Calculated properties

| Crystal | Space group | Theory | Remark | Result |
|---|---|---|---|---|
| Zr2Ni3PdIn2 | P-4m2 | r2SCAN | metallic, and in good metals electrons carry most of the heat | electronic thermal conductivity LσT at 300 K (Wiedemann–Franz) 11 W/(m K); Pugh's ductility index (B/G) 3.06; compressional wave velocity 4.95 km s⁻¹; sound velocity vT (shear mode) 2.36 km s⁻¹; average sound velocity 2.66 km s⁻¹; Debye temperature θD 313 K; minimum lattice thermal conductivity κ_min 0.85 W/(m K) |
| ScAlSn | Cmcm | r2SCAN | metallic, and in good metals electrons carry most of the heat | electronic thermal conductivity LσT at 300 K (Wiedemann–Franz) 28 W/(m K); Pugh's ductility index (B/G) 2.22; compressional wave velocity 4.95 km s⁻¹; sound velocity vT (shear mode) 2.62 km s⁻¹; average sound velocity 2.93 km s⁻¹; Debye temperature θD 316 K; minimum lattice thermal conductivity κ_min 0.74 W/(m K) |
| ThAu2Al2 | P4/nmm | r2SCAN | metallic, and in good metals electrons carry most of the heat | electronic thermal conductivity LσT at 300 K (Wiedemann–Franz) 38 W/(m K); Pugh's ductility index (B/G) 2.29; compressional wave velocity 4.21 km s⁻¹; sound velocity vT (shear mode) 2.21 km s⁻¹; average sound velocity 2.47 km s⁻¹; Debye temperature θD 271 K; minimum lattice thermal conductivity κ_min 0.65 W/(m K) |
| FeCo | Fd-3m | r2SCAN | metallic, and in good metals electrons carry most of the heat | PBEsol Wiedemann-Franz electronic thermal conductivity κel at 300 K 270 W/(m K); Pugh's ductility index (B/G) 1.82; compressional wave velocity 6.39 km s⁻¹; sound velocity vT (shear mode) 3.60 km s⁻¹; average sound velocity 4.00 km s⁻¹; Debye temperature θD 530 K; minimum lattice thermal conductivity κ_min 1.5 W/(m K) |